Task: estimate the DFT-PBEsol result for ordered Mg0.25Cd0.25Hg0.5Se in #160 (ordered, space group R3m, 30% unlike pairs).
Answer: configurational energy relative to the ordered R3m structure containing 20% unlike pairs 0.461 meV per atom